Computed values

DFT-PBEsol gives a neutral missing iridium atom in GaIrY2 (P4/mmm) (simulation box of 32 atoms) a mean outward relaxation of the nearest neighbours around the defect of -0.012 Å and a maximum atomic displacement in the host lattice of 0.048 Å.
DFT-r2SCAN gives a neutral missing copper atom in Al3Cu3Ni2 (P-62m) (simulation box of 24 atoms) a mean outward relaxation of the nearest neighbours around the defect of -0.007 Å and a maximum atomic displacement in the host lattice of 0.079 Å.
DFT-r2SCAN gives a neutral Nb vacancy in VNbO4 (Pmma) (24-atom cell) a mean outward relaxation of the nearest neighbours around the defect of 0.196 Å and a maximum atomic displacement in the host lattice of 0.394 Å.
r2SCAN+D3(BJ) predicts that a neutral missing tellurium atom (site 3 of 4) in ZrHf4Se6Te4 (P3m1) (simulation box of 45 atoms) has a mean outward relaxation of the nearest neighbours around the defect of 0.293 Å and a maximum atomic displacement in the host lattice of 0.342 Å.
DFT-r2SCAN predicts that a neutral Ga-on-Sb antisite in Ga3AlP2Sb2 (C2) (32-atom cell) has a mean outward relaxation of the nearest neighbours around the defect of -0.105 Å and a maximum atomic displacement in the host lattice of 0.141 Å.
DFT-PBEsol predicts that a neutral Fe-on-Ni antisite (site 1 of 2) in FePdNi6 (P-6m2) (24-atom cell) has a mean outward relaxation of the nearest neighbours around the defect of 0.001 Å and a maximum atomic displacement in the host lattice of 0.021 Å.
DFT-PBEsol predicts that a neutral missing germanium atom in FeRuCrGe (R3m) (simulation box of 32 atoms) has a mean outward relaxation of the nearest neighbours around the defect of -0.048 Å and a maximum atomic displacement in the host lattice of 0.077 Å.
DFT-r2SCAN gives a neutral missing tellurium atom in In2SbTe (P4/mmm) (simulation box of 32 atoms) a mean outward relaxation of the nearest neighbours around the defect of 0.051 Å and a maximum atomic displacement in the host lattice of 0.058 Å.
DFT-r2SCAN predicts that a neutral missing sulfur atom in Sc2TeS (R3m) (simulation box of 28 atoms) has a mean outward relaxation of the nearest neighbours around the defect of -0.013 Å and a maximum atomic displacement in the host lattice of 0.081 Å.
DFT-r2SCAN gives a neutral In vacancy (6-fold site) in MgSnIn4Se8 (R3m) (28-atom cell) a mean outward relaxation of the nearest neighbours around the defect of -0.053 Å and a maximum atomic displacement in the host lattice of 0.318 Å.
DFT-r2SCAN predicts that a neutral missing scandium atom (site 3 of 3) in Sc5PS4 (Immm) (simulation box of 30 atoms) has a mean outward relaxation of the nearest neighbours around the defect of 0.013 Å and a maximum atomic displacement in the host lattice of 0.053 Å.
DFT-r2SCAN gives a neutral missing titanium atom (site 3 of 3) in VTi4O8 (C2/m) (simulation box of 26 atoms) a mean outward relaxation of the nearest neighbours around the defect of 0.092 Å and a maximum atomic displacement in the host lattice of 0.399 Å.
DFT-r2SCAN gives a neutral missing titanium atom in CuTiO3 (copper titanate) (P-1) (simulation box of 30 atoms) a mean outward relaxation of the nearest neighbours around the defect of 0.195 Å and a maximum atomic displacement in the host lattice of 0.330 Å.
DFT-r2SCAN predicts that a neutral missing lithium atom (site 6 of 6) in CuLi6B4O10 (P1) (simulation box of 42 atoms) has a mean outward relaxation of the nearest neighbours around the defect of 0.127 Å and a maximum atomic displacement in the host lattice of 1.528 Å.
DFT-PBEsol gives a neutral missing cobalt atom (next to 6 Al, 6 Co and 2 Nb) in Al5Co6Nb (Cmmm) (simulation box of 36 atoms) a mean outward relaxation of the nearest neighbours around the defect of -0.023 Å and a maximum atomic displacement in the host lattice of 0.119 Å.
DFT-r2SCAN gives a neutral missing carbon atom (site 6 of 7) in Si5C7 (Pm) (simulation box of 24 atoms) a mean outward relaxation of the nearest neighbours around the defect of 0.191 Å and a maximum atomic displacement in the host lattice of 0.640 Å.